Computed values

r2SCAN predicts that Hf2Si3As (space group Amm2, #38) has a net moment of 0.0 μB per atom.
PBE0 gives ZrMo4C4 (space group C2/m) a net moment of 0.0 μB per atom.
r2SCAN gives CsCa3SiAs (space group P4/nmm, #129) a net moment of 0.0 μB per atom.
r²SCAN+rVV10 gives KCa13Sb7 (space group P4/nmm, #129) a net moment of 0.0 μB per atom.
r2SCAN predicts that BaTeS3 (space group Pnma, #62) has a net moment of 0.0 μB per atom.
r2SCAN predicts that Ga16Al15Si2As31 (space group P1, #1) has a net moment of 0.0 μB per atom.
r²SCAN+rVV10 predicts that CsC7Te (space group R-3, #148) has a net moment of 0.0 μB per atom.
r²SCAN+rVV10 gives BiAsTe3 (space group Fdd2, #43) a net moment of 0.0 μB per atom.
r²SCAN+D4 predicts that Bi3Te2Se (space group P-3m1, #164) has a net moment of 0.0 μB per atom.
r²SCAN+rVV10 gives La (lanthanum metal) (space group P6/mmm, #191) a net moment of 0.0 μB per atom.
r2SCAN gives CsSc2Te2 (space group I4/mmm) (remark: the magnetic order is undecided) a net moment of 0.6 μB per atom.
r²SCAN+rVV10 predicts that TlCrReO8 (space group P-3, #147) has a net moment of 0.0 μB per atom.
r2SCAN gives Sc7Pd39BeSn8Si (space group Imm2, #44) a net moment of 0.0 μB per atom.
r2SCAN gives K3GdSc2O6 (space group C2/m, #12) (remark: the magnetic order is undecided) a net moment of 0.6 μB per atom.
r2SCAN predicts that InGa6Al5O18 (space group P3, #143) has a net moment of 0.0 μB per atom.
r²SCANh predicts that BiCu24As7S32 (space group P-42m, #111) has a net moment of 0.0 μB per atom.